Computed values

tetragonal AgRbF3 in I4/mcm / PET-MAD-S 1.6 (machine-learned potential) (remark: doubtful) / formation energy per atom -2.09 eV/atom
TaNb2C3 in P2/m, neutral C vacancy (site 3 of 4), 24-atom cell / GGA-PBEsol / DOS near E_F (about ±0.4 eV) 0.354 states/eV per atom
hexagonal Al6Ni4HfBa in P6/mmm, Pt_{Ni} center (site 1 of 2), site fraction 1/12 / PET-OMat-S (machine-learned potential) / substitution energy E_sub -1.02 eV
BeZnSe2 in I-42d, (110) surface, 7.8 Å film / GGA-PBE / ionization energy 5.90 eV
orthorhombic Li16BC15 in Fmm2 / LDA / highest spin magnetic moment among all atomic sites 0.138 μB
silicon(IV) oxide (SiO2), (110) thin film, approx. thickness 12 Å, S instead of the outermost O / GGA-PBE / work function φ 3.81 eV
ZnSiN2 in R3m, (11-20) surface, 9.2 Å film / vdW-DF-cx / electron affinity (EA) 4.14 eV
AuInTe2 in R3m, (11-20) surface, 6.8 Å film / GGA-PBEsol / surface energy γ 0.26 J m⁻²
GeSi2N4 in P21/m / GGA-PBE / lattice constant a 7.788 Å / unit-cell edge length b 2.983 Å / length of lattice vector c 7.819 Å
(010) orthorhombic FeMoP surface in Pnma, film 7.3 angstroms in thickness / GGA-PBE / work function φ 4.58 eV
(001) monoclinic ordered CoGe0.5Si0.5 surface in P21, film 13.4 angstroms in thickness / LDA / work function φ 4.81 eV
(0001) alpha-quartz germanium oxide surface, film 7.6 angstroms in thickness / HSE06@PBE / calculated bandgap 4.56 eV [experiment: bulk GeO2 (hexagonal, quartz type, P3121): band gap = 6.6 eV]
3R-molybdenum(IV) sulfide, 2D form, number of layers: 1 / r²SCAN / directionally averaged hole effective mass (harmonic mean) 0.558 mₑ
orthorhombic WSeTe in Pnma, 2D form, 2-layer / r2SCAN+D3(BJ) / calculated minimum vertical band gap 1.376 eV
ZrO2 in P42/nmc, (100) surface, 10.8 Å film / HSE06@PBE / ionization energy 7.02 eV
cadmium dibromide (CdBr2), In_{Cd} center in a sheet, site fraction 1/12 / HSE / calculated largest gap near E_F 2.414 eV / calculated HOMO-LUMO gap 1.000 eV / net magnetic moment of the simulation cell (spin only) 1 μB / highest spin magnetic moment among all atomic sites 0.414 μB